Simulation summary

Formula	Space group	Method	Result
NbSbSe4	C2/m	r2SCAN+rVV10	Φ_monolayer 5.39 eV; layer height h from lowest to highest nucleus 3.11 Å; single-layer strain on separation from the parent crystal -0.2 %; d_interlayer (bulk) 6.03 Å; shortest interlayer contact 3.58 Å
FeTaTe2	P21/c	r2SCAN+rVV10	Φ_monolayer 4.34 eV; monolayer total magnetic moment 2 μB per formula unit; layer height h from lowest to highest nucleus 4.55 Å; d_interlayer (bulk) 7.43 Å; shortest interlayer contact 3.93 Å
CrNbTe4	P2/m	r2SCAN+rVV10	Φ_monolayer 4.85 eV; layer height h from lowest to highest nucleus 3.52 Å; d_interlayer (bulk) 6.81 Å; shortest interlayer contact 3.99 Å